GGA-PBEsol predicts that Mn2Co3Ni3 (space group Pmm2) (+6.75% shear strain between [100] and [001]) has a mean distance to the nearest neighbour of 2.381 Å, a shortest distance from Ni to its first shell of neighbours of 2.390 Å and a longest distance from Ni to its first shell of neighbours of 2.534 Å.
GGA-PBE gives YMnBi2 (space group No. 139) ((100)-plane biaxial strain: +4.5%, cell clamped out of plane) a mean distance to the nearest neighbour of 3.112 Å, a shortest distance from Mn to its first shell of neighbours of 2.945 Å and a longest distance from Mn to its first shell of neighbours of 3.710 Å.
GGA-PBEsol gives CuGaCd (space group Pmmm) (-2.25% biaxial strain in the (001) plane, other dimensions held) a mean distance to the nearest neighbour of 2.509 Å, a shortest distance from Cu to its first shell of neighbours of 2.428 Å and a longest distance from Cu to its first shell of neighbours of 2.711 Å.
GGA-PBEsol gives KLi3GeO4 (space group No. 2) ((001)-plane biaxial strain: -1.5%, cell clamped out of plane) a mean distance to the nearest neighbour of 1.915 Å, a shortest distance from Ge to its first shell of neighbours of 1.765 Å and a longest distance from Ge to its first shell of neighbours of 1.844 Å.
GGA-PBEsol gives SnCd3Se2Te2 (space group No. 12) ((001)-plane biaxial strain: +2%, cell clamped out of plane) a mean distance to the nearest neighbour of 2.867 Å, a shortest distance from Sn to its first shell of neighbours of 2.960 Å and a longest distance from Sn to its first shell of neighbours of 3.113 Å.
GGA-PBE predicts that MgZn3O4 (space group No. 8) ([001] axis strained by +3%, remaining dimensions unchanged) has a mean distance to the nearest neighbour of 2.014 Å, a shortest distance from Mg to its first shell of neighbours of 2.001 Å and a longest distance from Mg to its first shell of neighbours of 2.019 Å.
GGA-PBEsol predicts that MgGeN2 (space group No. 14) ((010)-plane biaxial strain: +2%, cell clamped out of plane) has a mean distance to the nearest neighbour of 1.937 Å, a shortest distance from N to its first shell of neighbours of 1.899 Å and a longest distance from N to its first shell of neighbours of 2.171 Å.
GGA-PBE gives MnP-type NiSi (space group No. 62) ((001)-plane biaxial strain: -3%, cell clamped out of plane) a mean distance to the nearest neighbour of 2.250 Å, a shortest distance from Ni to its first shell of neighbours of 2.250 Å and a longest distance from Ni to its first shell of neighbours of 2.670 Å.
GGA-PBE predicts that MoGeSi (space group Cmcm) (+1.12% shear strain between [100] and [010]) has a mean distance to the nearest neighbour of 2.641 Å, a shortest distance from Ge to its first shell of neighbours of 2.640 Å and a longest distance from Ge to its first shell of neighbours of 2.752 Å.
GGA-PBE predicts that SnSiC2 (space group No. 186) ((0001)-plane biaxial strain: -2.4%, cell clamped out of plane) has a mean distance to the nearest neighbour of 1.940 Å, a shortest distance from Si to its first shell of neighbours of 1.852 Å and a longest distance from Si to its first shell of neighbours of 1.971 Å.
GGA-PBE predicts that YBi2 (space group Cmce) (+1.8% shear strain between [001] and [100]) has a mean distance to the nearest neighbour of 3.186 Å, a shortest distance from Y to its first shell of neighbours of 3.233 Å and a longest distance from Y to its first shell of neighbours of 3.503 Å.
GGA-PBE predicts that Sn3Ge3N8 (space group No. 174) ((0001)-plane biaxial strain: +3%, cell clamped out of plane) has a mean distance to the nearest neighbour of 1.940 Å, a shortest distance from Sn to its first shell of neighbours of 2.040 Å and a longest distance from Sn to its first shell of neighbours of 2.124 Å.